Calculated properties

ZnCd3Te4 [P-43m] | HSE06@PBE | calculated E_g: 1.76 eV
(010) NiFeB2 surface [Amm2], thickness t = 7.1 Å | DFT-PBEsol | magnetic moment per atom: 0.28 μB/atom
(11-20) V2STe2 surface [P-6m2], thickness t = 5.6 Å | DFT-PBEsol | surface energy σ: 0.60 J m-2
Ta2NbN3 [P-62m], (10-10) surface, 4.4 Å film | PET-OMAD-S (machine-learned potential) | surface energy σ: 3.15 J m-2
Pb6S3SeTe2 [P2/m] | DFT-PBE | V/N: 30.4 Å³/atom
Be2SiGeAs4 [I-4] | DFT-PBE | lattice constant a: 5.409 angstrom | cell length c: 10.85 angstrom
1T-CrTe2 [P-3m1], ultrathin sheet, 4-layer stack | rVV10 | work function: 5.31 eV
Ni3TiY4O12 [P-1] | SevenNet-0 (machine-learned potential) | B_0: 135 GPa
SnHfSe4 [P2/m] | PBE+D3(BJ) (remark: doubtful) | electronic density of states near the Fermi level (within about 0.4 eV): 0.224 states/eV per atom
AlGa2InSbAs3 [Cm] | SevenNet-l3i5 (machine-learned potential) | longitudinal wave velocity of the polycrystalline aggregate: 4.170 km s⁻¹ | aggregate shear-wave velocity V_S: 2.234 km s⁻¹ | Debye temperature from elastic wave velocities: 249.1 K
GaSc2N3 [Immm] | SevenNet-0+D3(BJ) (machine-learned potential) | V/N: 10.7 Å³/atom
CoAg [P-6m2], (11-20) surface, 6.8 Å film | DFT-PBE | surface energy σ: 1.00 J m-2
Sc3Y2N5 [C2/m], neutral Y-on-Sc antisite defect (YSc) (site 2 of 2), pure-element reservoirs, 30-atom supercell | DFT-PBEsol | ΔE_f: 0.54 eV
(10-10) YF3 surface [P-3m1], thickness t = 6.8 Å | PBE0@PBE | E_vac − E_VBM: 11.13 eV
A15 SnTa3, In dopant on a Sn site (InSn), doped with 12.5% indium | DFT (LDA) | lattice constant a: 5.229 angstrom | ⟨d_NN⟩ (dopant site, 12-fold coordination): 2.929 angstrom | atomic volume change ΔΩ/Ω_0: 0.036 %
(100) CdBaSbF surface [P4/nmm], thickness t = 4.6 Å | DFT-PBEsol | surface energy σ: 0.54 J m-2